Simulation summary

[DFT-HSE06] MgO (Fm-3m), Ge on Mg's site, in its lowest form at each charge (remark: not checked against measurements): relaxation volume (charge 0) = 9.5 Å³, slope of the formation energy with tensile biaxial strain in the (001) plane (charge 0) = -135 meV/%, slope of the formation energy with tensile strain under uniaxial stress along [110] (charge 0) = -64 meV/%
[DFT-PBEsol] Σ5 (310)[001] symmetric tilt coincidence-site-lattice boundary in CsCl-type IrAl with Al occupying the Ir site, antisite coverage of 1 atom per 0.85 nm² (remark: not checked against measurements): Rice-Wang change in the work of separation per antisite atom (negative if embrittling) (antisite atom at its most stable site on either fracture surface) = -1.46 eV
[one-shot HSE06 on r2SCAN+rVV10 orbitals and geometries] isolated slab with 3 metal-atom layers built from bulk ferroelectric Pca21 HfO₂ in the (111) orientation, polar axis ∥ c, H₂O adsorbed on both sides (4 per side per 45 Å² cell), the positive side losing 1 H⁺ per cell to the negative side (remark: not checked against measurements; some molecules are loosely bound and turn easily; sensitive to the arrangement of H; the k-mesh can miss a band edge): electron affinity (from the bulk band edge, polarization's positive face) = 0.71 eV, electron affinity (from the bulk band edge, polarization's negative face) = -0.16 eV
[scalar-relativistic ωB97M-V] pair of neutral Sr and Re atoms in vacuum, lowest-lying state found, measured from the free-atom dissociation limit (remark: not checked against measurements): interaction energy (0.35 Å apart) = 9645.7 eV, interaction energy (0.4 Å apart) = 6628.2 eV, interaction energy (0.45 Å apart) = 4667.3 eV, interaction energy (0.5 Å apart) = 3312.3 eV, interaction energy (0.6 Å apart) = 1742.1 eV, interaction energy (0.7 Å apart) = 994.6 eV
[r2SCAN+rVV10] amorphous Al2O3 with 7.2 OH per nm², reaction O-H* + Si2H6 → O-SiH3* + SiH4, 1.11 nm² cell (remark: not checked against measurements; one patch of a glass that a learned potential made; other bonds change too; the slab has a lower form): reaction energy (from the separated reactants to the adsorbed products) = -1.62 eV, reaction energy (from the separated reactants to the separated products) = -1.36 eV, desorption energy of the gaseous product = 0.26 eV
[RPBE] diffusion of the Si self-interstitial along the metastable form of the coincidence interface of Si-terminated NiSi2(111) with N-terminated TiN(111), near-coincidence 7:12 cell, rotated through 10.9°, TiN layer under -2.8% and -2.8% in-plane strain (remark: the same calculation in r2SCAN missed its lab check; an idealized interface; a path might leave an antisite behind; the clean interface may be only metastable): migration barrier (along [-101]) = 1.28 eV, migration barrier (along [1-21]) = 1.28 eV
[scalar-relativistic r2SCAN] pair of neutral Sn and Ba atoms in vacuum, energetically lowest electronic state obtained: energy of the next electron configuration found above the lowest (2.4 Å apart) = 0.13 eV, energy of the next electron configuration found above the lowest (2.6 Å apart) = 0.38 eV, energy of the next electron configuration found above the lowest (2.8 Å apart) = 0.07 eV
[scalar-relativistic MP2] pair of neutral H and Hg atoms in vacuum, lowest electronic state found, head-on collision, vs. center-of-mass energy (remark: not checked against measurements): distance of closest approach (at 1 eV) = 1.352 Å, distance of closest approach (at 3 eV) = 1.199 Å, distance of closest approach (at 10 eV) = 0.989 Å, distance of closest approach (at 30 eV) = 0.778 Å, distance of closest approach (at 100 eV) = 0.556 Å, distance of closest approach (at 300 eV) = 0.3811 Å
[scalar-relativistic r2SCAN] pair of neutral Mo and Cs atoms in vacuum, spin treatment: unrestricted, state: lowest found: net number of unpaired spins (1.4 Å apart) = 3, net number of unpaired spins (1.5 Å apart) = 3, net number of unpaired spins (1.6 Å apart) = 3, net number of unpaired spins (1.8 Å apart) = 3, net number of unpaired spins (2 Å apart) = 3, net number of unpaired spins (2.2 Å apart) = 5
[a collision-limit estimate on r2SCAN-D4//PBE0-D3(BJ)] gas-phase reaction ZrF3Cl → ZrF3 + Cl (remark: not checked against measurements): log10 of an upper bound on the high-pressure rate constant in s⁻¹ (200 °C) = -38.2, log10 of an upper bound on the high-pressure rate constant in s⁻¹ (300 °C) = -28.7, log10 of an upper bound on the high-pressure rate constant in s⁻¹ (400 °C) = -22.0
[BEEF-vdW on rescaled rev-vdW-DF2 geometries] one carbon atom incorporated on the silicon sublattice of NiSi at 4.9 Å below the Ni/Si-terminated (111) face, indexed with b < a < c (remark: the same calculation in rev-vdW-DF2 missed its lab check on pure metals): substitution energy (C taken from gaseous CH4 minus 2 H2, Si returned to solid Si) = 4.40 eV
[HSE06 ΔSCF on r2SCAN+rVV10 geometries] α-cristobalite SiO2(101) with 4.9 single silanols per nm², N atom (in C16H41HfN4; bonded to H, 2 C and Hf; donating an H bond to O) of reacted Hf(NEt2)4 (turned into C16H41HfN4 (with H from the slab, on O)), coverage 0.61 per nm² (remark: not checked against measurements; other products may be lower): core-level N 1s binding-energy shift (relative to N bonded to 2 C and Hf in gaseous Hf(NEt2)4) = 2.23 eV
[rev-vdW-DF2] acac adsorbed on Si-terminated IrSi(011) (axes b < a < c), acac: acetylacetonate (remark: this method missed its lab check): formation energy (against CH4(g), H2O(g) and H2(g)) = 3.46 eV
[DFT-r2SCAN] InGaZnO4 (P2/m), vacancy of O next to interstitial H, Ga and Zn ordered in rows, charge +1, on the O site with 2 Ga at 1.88 to 2.15 Å and 2 Zn at 1.97 Å (remark: such values missed their lab check): initial-state O 1s binding-energy shift from the perfect crystal (one atom 4.4 Å from the defect's centre) = 0.61 eV
[LAK on r2SCAN geometries] amorphous In-Ga-Zn-O (In:Ga:Zn = 1:1:4), Zn atom (bonded to 4 O and 1 H; to 4 O without the defect; 1.70 Å from the defect) at an O vacancy holding one H (charge -1; as H on metal; the missing O was bonded to 4 Zn; nearest metals Zn at 1.5 Å, Zn at 1.7 Å, In at 2.1 Å, Zn at 2.7 Å and Zn at 3.3 Å) (remark: such values missed their lab check; a learned potential made the glass; it may ionize in a larger cell; metals trap two of the electrons, and in HSE06 such forms are almost never as stable as charge +1): quadrupole coupling C_Q of ⁶⁷Zn = 8.7 MHz
[r2SCAN-D4//ωB97X-D3(BJ)] unimolecular decomposition of CF₃CHO(g) to CF₃CO(g) and H(g), parent molecule: trifluoroacetaldehyde (remark: not checked against measurements): bond dissociation energy at 0 K = 3.74 eV
[DFT-r2SCAN] regular Ga-O bond near the a-Al₂O₃/a-InGa₃Zn₂O₈ interface, 1.3 Å into the amorphous Al2O3 from interface 1, total charge 0, reaction: among the atoms of Ga-O + H2, a step that breaks H-H and forms O-H and Al-H (remark: one path at one site in one model; a more direct path may be much lower; a higher saddle may be missing; only H's modes are counted; not checked against measurements): zero-point correction to the forward barrier (with hydrogen) = 0.002 eV, zero-point correction to the forward barrier (with deuterium) = 0.001 eV, zero-point correction to the reverse barrier (with hydrogen) = -0.027 eV, zero-point correction to the reverse barrier (with deuterium) = -0.019 eV, zero-point correction to the reaction energy (with hydrogen) = 0.029 eV, zero-point correction to the reaction energy (with deuterium) = 0.020 eV
[DFT-r2SCAN] amorphous In-Ga-Zn-O (In:Ga:Zn = 3:2:1), In atom (bonded to 5 O; 2.58 Å from the defect) at interstitial H (charge +1; as a hydroxyl; nearest metals Ga at 2.4 Å, In at 2.6 Å, Zn at 2.6 Å, Ga at 2.8 Å and In at 3.1 Å) (remark: such values missed their lab check, which had only other elements; a learned potential made the glass; the sign means little, as η is near 1): quadrupole coupling C_Q of ¹¹⁵In = -146 MHz, field-gradient asymmetry η = 0.95
[DD-PBE0] oxygen vacancy (V_O) in amorphous indium gallium zinc oxide with In:Ga:Zn = 1:3:2 (remark: a learned potential made the glass; not checked against measurements): standard deviation over sites of the transition level (+2/0) = 0.37 eV, standard deviation over sites of the transition level (+2/0, after any downhill hop at each charge) = 0.38 eV, standard deviation over sites of the transition level (+2/0, with both charges kept at one site) = 0.38 eV
[r2SCAN + a Boltzmann size-effect model] tetragonal W₅Si₃, single-crystalline, (100) top surface, I ∥ [001], specularity parameter p = 0 at all surfaces (remark: not checked against measurements; its bulk resistivity comes from a calculation that missed its lab check): square-wire resistivity at 295 K (5 nm wide) = 84.6 μΩ cm, square-wire resistivity at 295 K (10 nm wide) = 68.8 μΩ cm, square-wire resistivity at 295 K (20 nm wide) = 61.2 μΩ cm
[DFT-HSE06] amorphous In-Ga-Zn oxide (In:Ga:Zn = 1:2:1), O vacancy (charge +1; the missing O was bonded to 3 Ga; nearest metals Ga at 1.7 Å, Ga at 2.7 Å, Ga at 3.2 Å, Zn at 3.3 Å and Zn at 3.4 Å) (remark: not checked against measurements; a learned potential made the glass): energy relative to the mean of the two neighbouring charge states (positive if this form is never stable) = 0.85 eV
[B2GP-PLYP-D3(BJ)//ωB97X-D3(BJ)] the gas-phase ion-pair formation e⁻ + GaMe(OEt) → GaMe⁺ + OEt⁻ + e⁻ (remark: not checked against measurements): thermochemical threshold energy at 0 K = 8.52 eV
[transition-state theory on r2SCAN+rVV10] H-terminated Ge(100)-(2×1) with one H per dimer atom, reaction Ge-H* + InMe3 → Ge-InMe2* + CH4 (ligand exchange on a hydrogen-ended surface), surface supercell of 1.28 nm² (remark: not checked against measurements): log10 of the rate constant of crossing the barrier in s⁻¹ (from the adsorbed state, 300 °C) = 5.3, log10 of the rate constant of crossing the barrier in s⁻¹ (from the adsorbed state, 400 °C) = 6.4
[RPBE//rev-vdW-DF2] the reaction MoCl4* + Si* → MoCl3* + SiCl* on Mo(321) (remark: close to its periodic image, so may depend on the cell's size; a reactant or product has no intact minimum): activation barrier from the separately adsorbed reactants = 1.31 eV